Calculated properties

| formula | case | theory | remark | result |
|---|---|---|---|---|
| C + I system (two neutral atoms in free space) | lowest electronic state found, relative to the separated-atom limit | scalar-relativistic CCSD(T) | not checked against measurements | interaction energy (0.2 Å apart) 6054.1 eV; interaction energy (0.25 Å apart) 3761.4 eV; interaction energy (0.3 Å apart) 2477.4 eV; interaction energy (0.35 Å apart) 1724.7 eV; interaction energy (0.4 Å apart) 1251.5 eV; interaction energy (0.45 Å apart) 928.9 eV |
| Ce-doped polar orthorhombic Hf0.5Zr0.5O2 (Pca2₁) with Ce on 6.25% of cation sites | (001) thin film, in-plane biaxial strain -1%, one Hf15Zr15Ce2O64 quasirandom supercell, homogeneous ferroelectric switching along the polar/spacer layer-exchange path | r2SCAN+rVV10 | - | volume per cation site (at the transition state) 33.55 Å³; calculated band gap (at the transition state) 2.67 eV |